Computed values

* diamond cubic Si in Fd-3m, pair made of a substitutional Pt atom and an O interstitial, charge +1, spin 1/2, about Cs symmetry, nucleus: Si with 4 Si at 2.35 to 2.37 Å, 6.03 Å from the atom with the most spin, mean of 2 alike: DD-PBE0 on HSE06 geometries (remark: probably depends on the cell's size; the isotropic part lacks core polarization) isotropic HFCC of ²⁹Si -6.92 MHz, anisotropic HF interaction constant b for ²⁹Si (defined by A∥ = a + 2b) -2.68 MHz
* polar orthorhombic Hf0.5Zr0.5O2 (space group 29) with cation-site Y at 6.25% and compensating O vacancies on 1.56% of the O sublattice, film orientation (001), biaxial strain +1%, one Hf15Zr15Y2O63 SQS, switching path: uniform, via tetragonal: PBEsol (remark: not checked against measurements; the tetragonal structure is no minimum here, so the path may pass by others) ΔE(reversed − initial), same dopant site occupancy 14.2 meV per formula unit, P_s along c (ΔP/2) 46.3 μC cm⁻²
* bare TiN (100) substrate, N atom (in C9H24HfN3; bonded to 2 C and Hf, and to Ti of the surface; one of 2 alike) of the adsorbed product of the step Hf(NEtMe)4 → Hf(NEtMe)3* + NEtMe*, surface coverage 0.86 nm⁻²: r2SCAN ΔSCF on r2SCAN+rVV10 geometries (remark: its lab check passed, but had no case like this; the product may have lower forms) N 1s XPS shift due to initial-state effects, measured from the substrate's own peak 1.01 eV
* Al-terminated RuAl(100) surface reaction Cp → cyclo[CCHCHCHCH] + H (all species adsorbed): RPBE//rev-vdW-DF2 (remark: not checked against measurements) reaction energy relative to isolated adsorbed species, without coadsorbate interactions 0.44 eV
* H atom loss from gaseous SiH(NSi2H6) to form Si(NSi2H6): r2SCAN-D4//ωB97X-D3(BJ) (remark: not checked against measurements) bond dissociation energy at 0 K 3.05 eV
* a-HfO2 with a surface OH coverage of 6.7 per nm², reaction O-H* + Hf(NEtMe)4 → O-Hf(NEtMe)3* + HNEtMe (Hf(NEtMe)4 = tetrakis(ethylmethylamido)hafnium) at a full inhibitor layer of trimethoxy(propyl)silane (bound by Si(nPr)(OMe)3 + H* → SiC5H13O2* + CH4O; 2.5 per nm²), surface cell area 1.19 nm², p = 10 Pa: transition-state theory on HSE06-D3(BJ)//r2SCAN+rVV10 (remark: not checked against measurements; from a constrained structure, not a true saddle; one patch of a glass that a learned potential made; the final products' energy is unknown; with estimated vibrations) log10(net TOF / s⁻¹) at 150 °C, without competing reactions -46.8, log10(net TOF / s⁻¹) at 250 °C, without competing reactions -39.2, log10(net TOF / s⁻¹) at 350 °C, without competing reactions -34.1
* hexagonal Ru in P6_3/mmc, growth-type intrinsic stacking fault (I1) on (0001), in-plane biaxial strain of −2% (negative = compressive): PBEsol on r2SCAN geometries (remark: not checked against measurements) fault energy per unit area 323 mJ/m²
* Ir(111) with 8.8×10¹⁴ O/cm² on its terrace, etch step *IrO + *O → IrO2(g) (the Ir is an adatom, and takes O from the terrace), surface area of 1.02 nm² per cell: r2SCAN+rVV10 (remark: not checked against measurements; the open-shell product is less sure) energy change of reaction through to fully separated products 2.60 eV
* interstitial O2 molecule in 1:2:1 amorphous In-Ga-Zn oxide (ratio In:Ga:Zn), site next to a void, relaxing at q = 0 to triplet O2 with one O–Zn bond of 2.32 Å and no metal bond on the other O: HSE06 (remark: a learned potential made the glass; not checked against measurements, and a related check on crystals missed; one site in one model) effective Hubbard correlation energy U of the defect 0.49 eV
* the gas-phase dissociation AlH(SiH3) → Al(SiH3) + H: ωB97M-V//ωB97X-D3(BJ) (remark: not checked against measurements) bond dissociation energy at 0 K 2.04 eV
* beta-SiC, Si-site Al, [defect] = 1×10²⁰ cm⁻³, q = -1, ignoring scattering from mobile carriers: r2SCAN + T-matrix and Boltzmann transport (remark: this method missed its lab check on dopants that give free carriers; the defect's scattering is probably a little low) phonon thermal conductivity at 300 K with defect-induced force-constant changes but no mass difference 432 W/m-K
* amorphous Al2O3 with 7.2 OH per nm², GaCl3 adsorbed on a full inhibitor layer of (dimethylamino)trimethylsilane (bound by SiMe3(NMe2) + H* → SiC3H9* + C2H7N; 2.7 per nm²), 1.11 nm² cell: r2SCAN+rVV10 (remark: not checked against measurements; one patch of a glass that a learned potential made; the slab has a lower form) molecular adsorption energy (negative if bound) -1.33 eV